When NbInS2 in No. 187 is calculated with GGA-PBE, the crystallographic density D_x is 5.28 g cm⁻³, the energy relative to competing phases is -7 meV/atom, the cohesive energy per atom is 4.77 eV atom⁻¹ and the electronic density of states at the Fermi level N(E_F) is 0.41 per eV per atom.